DFT results

orthorhombic GeSe, substitutional Pt impurity at the Ge site (Pt_{Ge}), Δμ_i = 0 for all elements, relative to the elemental phases
functional: rev-vdW-DF2 with HSE06 band edges
remark: not checked against measurements
formation energy with the Fermi level at midgap: 1.11 eV
lowest-formation-energy charge state at midgap: 0.00 e

tetragonal TiPbO₃, substitutional Sc impurity at the Pb site (Sc_{Pb}), Δμ_i = 0 for all elements, relative to the elemental phases
functional: rev-vdW-DF2 with HSE06 band edges
remark: not checked against measurements
formation energy with the Fermi level at midgap: -4.74 eV
lowest-formation-energy charge state at midgap: 1 e

hafnon (HfSiO₄), substitutional Fe impurity at the Si site (Fe_{Si}), Δμ_i = 0 for all elements, relative to the elemental phases
functional: rev-vdW-DF2 with HSE06 band edges
remark: not checked against measurements
formation energy with the Fermi level at midgap: 5.60 eV
lowest-formation-energy charge state at midgap: -1 e

ZnMgSe₂ in P4̄m2, #115, substitutional Br impurity at the Se site (Br_{Se}), ordered alloy, elemental reference states for all atomic chemical potentials
functional: r²SCAN+rVV10 with HSE06 band edges
remark: not checked against measurements
formation energy with the Fermi level at midgap: 0.04 eV
lowest-formation-energy charge state at midgap: 1 e

MgZnO2 in Pmc21, Ni on Zn's site, an ordered alloy, with the pure elements as reservoirs
functional: HSE06
remark: a hybrid suits this metal reservoir poorly; not checked against measurements
formation energy with the Fermi level at midgap: 0.83 eV
lowest-formation-energy charge state at midgap: 0.00 e
E_form at the VBM (q = +1): -0.65 eV
E_form at the VBM (q = 0): 0.83 eV

hexagonal La₂O₃ in P3̄m1, #164, substitutional In impurity at the La site (In_{La}), Δμ_i = 0 for all elements, relative to the elemental phases
functional: r²SCAN with HSE06 band edges
remark: not checked against measurements
formation energy with the Fermi level at midgap: 5.53 eV
lowest-formation-energy charge state at midgap: 0.00 e

Al₄Sb₃As in P4̄3m, #215, substitutional Ti impurity at the Al site (Ti_{Al}), ordered alloy, elemental reference states for all atomic chemical potentials
functional: r²SCAN+rVV10 with HSE06 band edges
remark: not checked against measurements
formation energy with the Fermi level at midgap: 0.84 eV
lowest-formation-energy charge state at midgap: 0.00 e

Zn₇MgSe₈ in F4̄3m, #216, substitutional Au impurity at the Zn site (Au_{Zn}), chemically ordered alloy, 4b position with a first shell of 4 Se at a mean radius of 2.47 Å, each μ fixed at its elemental-phase value
functional: rev-vdW-DF2 with HSE06 band edges
remark: not checked against measurements
formation energy with the Fermi level at midgap: 2.34 eV
lowest-formation-energy charge state at midgap: -1 e

In₄AsP₃ in P4̄3m, #215, substitutional Te impurity at the P site (Te_{P}), ordered alloy, elemental reference states for all atomic chemical potentials
functional: rev-vdW-DF2 with HSE06 band edges
remark: not checked against measurements
formation energy with the Fermi level at midgap: 0.00 eV
lowest-formation-energy charge state at midgap: 1 e

Al₈SbAs₇ in F4̄3m, #216, interstitial K atom (Kᵢ), ordered alloy, elemental reference states for all atomic chemical potentials
functional: r²SCAN with HSE06 band edges
remark: a lower state may be missing; not checked against measurements
formation energy with the Fermi level at midgap: 2.32 eV
lowest-formation-energy charge state at midgap: 1 e

ordered inverse spinel SnZn₂O₄ in P4₁22, #91, interstitial C atom (Cᵢ), Δμ_i = 0 for all elements, relative to the elemental phases
functional: rev-vdW-DF2 with HSE06 band edges
remark: a lower state may be missing; an unsure finite-size correction; not checked against measurements
formation energy with the Fermi level at midgap: 1.44 eV
lowest-formation-energy charge state at midgap: 4 e

BiSbTe₃ in P2/m, #10, substitutional Br impurity at the Te site (Br_{Te}), ordered alloy, 1e, first shell of 2 Sb and 4 Bi at 3.23 Å on average, atoms exchanged with elemental reservoirs
functional: rev-vdW-DF2 with HSE06 band edges
remark: an unsure finite-size correction; not checked against measurements
formation energy with the Fermi level at midgap: -0.49 eV
lowest-formation-energy charge state at midgap: 1 e

rhombohedral Sb₂Te₃, substitutional Pt impurity at the Sb site (Pt_{Sb}), Δμ_i = 0 for all elements, relative to the elemental phases
functional: r²SCAN+rVV10 with HSE06 band edges
remark: an unsure finite-size correction; a lower state may be missing; not checked against measurements
formation energy with the Fermi level at midgap: 0.29 eV
lowest-formation-energy charge state at midgap: -1 e

cubic Sc₂O₃ in Ia3̄, #206, substitutional Sr impurity at the Sc site (Sr_{Sc}), Wyckoff site 8a, coordination number 6 with O ligands, mean distance 2.12 Å, each chemical potential equal to the energy per atom of the pure element
functional: HSE06
remark: a lower state may be missing; a hybrid suits this metal reservoir poorly; not checked against measurements
formation energy with the Fermi level at midgap: 3.92 eV
lowest-formation-energy charge state at midgap: -1 e
E_form at the VBM (q = -1): 6.78 eV

AlGa₇As₈ in F4̄3m, #216, substitutional B impurity at the Ga site (B_{Ga}), alloy with ordered site occupancy, 4a crystallographic site with 4 adjacent arsenic atoms, 2.46 Å away on average, μ_i set to the energy per atom of each pure element
functional: rev-vdW-DF2 with HSE06 band edges
remark: not checked against measurements
formation energy with the Fermi level at midgap: 1.33 eV
lowest-formation-energy charge state at midgap: 0.00 e

ZrSiO₄ in I4₁/amd, #141, substitutional W impurity at the Si site (W_{Si}), Δμ_i = 0 for all elements, relative to the elemental phases
functional: r²SCAN with HSE06 band edges
remark: not checked against measurements
formation energy with the Fermi level at midgap: 4.71 eV
lowest-formation-energy charge state at midgap: 2 e

Al2SbAs in P-4m2, interstitial W, an ordered alloy, with the pure elements as reservoirs
functional: rev-vdW-DF2 with HSE06 band edges
remark: a lower state may be missing; not checked against measurements
formation energy with the Fermi level at midgap: 3.67 eV
lowest-formation-energy charge state at midgap: 1 e

2H-MoSe₂, substitutional Fe impurity at the Mo site (Fe_{Mo}), Δμ_i = 0 for all elements, relative to the elemental phases
functional: r²SCAN+rVV10 with HSE06 band edges
remark: not checked against measurements
formation energy with the Fermi level at midgap: 2.94 eV
lowest-formation-energy charge state at midgap: 0.00 e

luzonite-type AlGa₃As₄, substitutional Ru impurity at the Al site (Ru_{Al}), ordered alloy, elemental reference states for all atomic chemical potentials
functional: r²SCAN with HSE06 band edges
remark: not checked against measurements
formation energy with the Fermi level at midgap: 2.61 eV
lowest-formation-energy charge state at midgap: 0.00 e

Zn4SeS3 in P-43m, interstitial N, an ordered alloy, with the pure elements as reservoirs
functional: rev-vdW-DF2 with HSE06 band edges
remark: a lower state may be missing; not checked against measurements
formation energy with the Fermi level at midgap: 3.33 eV
lowest-formation-energy charge state at midgap: 0.00 e

α-quartz GeO₂ in P3₁21, #152, substitutional P impurity at the O site (P_{O}), μ_P − μ_P(elemental) = 0 eV, μ_O − μ_O(elemental) = 0 eV
functional: r²SCAN with HSE06 band edges
remark: an unsure finite-size correction; not checked against measurements
formation energy with the Fermi level at midgap: 4.26 eV

wurtzite BeO in P6₃mc, #186, substitutional Ir impurity at the Be site (Ir_{Be}), Δμ_i = 0 for all elements, relative to the elemental phases
functional: r²SCAN with HSE06 band edges
remark: not converged with the cell's size; not checked against measurements
formation energy with the Fermi level at midgap: 11.33 eV
lowest-formation-energy charge state at midgap: 0.00 e

alpha-As₂Se₃, substitutional W impurity at the As site (W_{As}), Wyckoff site 4e with 3 Se neighbors at an average distance of 2.43 Å, chemical potentials set to those of the pure elements
functional: r²SCAN+rVV10 with HSE06 band edges
remark: a lower state may be missing; not checked against measurements
formation energy with the Fermi level at midgap: 1.77 eV
lowest-formation-energy charge state at midgap: 0.00 e

LiNbO3-type TaLiO₃, substitutional Er impurity at the Li site (Er_{Li}), Δμ_i = 0 for all elements, relative to the elemental phases
functional: r²SCAN with HSE06 band edges
remark: the guest's 4f shell is frozen; not checked against measurements
formation energy with the Fermi level at midgap: -4.14 eV
lowest-formation-energy charge state at midgap: 2 e